Simulation summary

TiNbGe (I4/mmm), (001) surface, 14.2 Å film
functional: PET-OMAD-S (machine-learned potential)
specific surface energy: 1.37 J/m^2

Fe5Si3 (#193)
functional: DFT-HSE06
mean density of states in a window of roughly ±0.4 eV centred on E_F: 0.263 states/eV per atom
spin polarization ratio near the Fermi energy: -24.40 %
maximum local spin moment: 2.639 Bohr magnetons
experiment: ordered moment 1.55 μB (Mn5Si3 type, for Fe, other of two inequivalent Fe sites)